DFT results

WGa₂MnO₈ [Cmmm, #65] was studied in r2SCAN+U, where its effective mass of electrons along the crystallographic c axis equals 0.53 mₑ, its electron effective mass along a equals 0.60 mₑ and its electron effective mass along [010] equals 2.3 mₑ.